First-principles data

Formula & Case & Theory & Remark & (+1/0) charge transition level above the VBM of 4H-SiC [eV] \\
\hline
a Si dangling bond (backed by three C) with added O near the interface of SiO2 on the polar faces of 4H-SiC (model 3) & 0.7 Å into the 4H-SiC from interface 1, the Si face, (0001), of 4H-SiC against SiO2 & HISS & one site in one model; a lower structure may be missing; the passivant also bonds to other atoms; the defect moves or rebonds away from this site; the same calculation in HSE06 missed its lab check & 0.30 \\